DFT results

With AM05, we obtain for BiPd₉Sn₂ (space group P4/mmm) a density of states within about 0.4 eV of the Fermi level of 0.361 states/eV per atom. Calculations on MgPt₃ (space group Cmmm) with HISS yield a density of states within about 0.4 eV of the Fermi level of 0.490 states/eV per atom, a shear modulus (Hill average) of 79.14 GPa, a Young's modulus (Hill average) of 211.1 GPa and a Poisson's ratio (Hill average) of 0.334. With r2SCAN+SOC, we obtain for Ta substituting for Hf in Sc5HfCu4 (space group P4/mmm) (1 in 4) a density of states within about 0.4 eV of the Fermi level of 0.815 states/eV per atom. Calculations on Mo₃ReS₇Te (space group Pm) with rVV10 yield a density of states within about 0.4 eV of the Fermi level of 0.317 states/eV per atom, a spin polarisation near the Fermi level of 5.24 % and a largest spin moment on one atom of 0.172 μB. With HSE06, we obtain for a neutral Al-on-Mo antisite (next to 12 Al) in WMo3Cu2Al10 (space group Cmmm) (32-atom cell) a density of states within about 0.4 eV of the Fermi level of 0.198 states/eV per atom. With SG4, we obtain for Al₄Cu₂Nb₂W (space group Cm) a density of states within about 0.4 eV of the Fermi level of 0.616 states/eV per atom. Calculations on Au substituting for Cu (Au_Cu) in Al₇Cu (space group P4/mmm) (1 in 4) with r²SCAN (remark: doubtful) yield a density of states within about 0.4 eV of the Fermi level of 0.328 states/eV per atom. With r²SCAN, we obtain for RuSn₂Zr₆ (space group P6̄2m) a density of states within about 0.4 eV of the Fermi level of 0.939 states/eV per atom. With PBEsol, we obtain for AlCCr₂ MAX phase (space group P6₃/mmc) a density of states within about 0.4 eV of the Fermi level of 0.843 states/eV per atom. Calculations on CoCuSn2 (space group P-6m2) with LDA yield a density of states within about 0.4 eV of the Fermi level of 0.751 states/eV per atom. With HISS, we obtain for Au₂Ba₅Rh (space group Pbam) a density of states within about 0.4 eV of the Fermi level of 0.576 states/eV per atom. Calculations on Al₄C₆Hf₂Zr (space group R3̄m) with SG4 yield a density of states within about 0.4 eV of the Fermi level of 0.136 states/eV per atom.